Formula, Space group, Functional, Electron effective mass [m0]
MgHgZnSe3, P3m1, AM05, 0.05